{"compound": "V_O–F complex near the a-Al2O3/a-InGaZnO4 interface", "system": "depth in a-InGaZnO4 = 6.4 Å, relative to interface 1", "method": "r²SCAN", "remark": "one site in one model; the defect moves or rebonds away from this site; a lower structure may be missing; includes a wider rearrangement of the stack; not checked against measurements", "binding energy of F relative to interstitial F at 6.3 Å into the amorphous InGaZnO4, positive for bound, EF at the a-InGaZnO4 CBM [eV]": 0.45}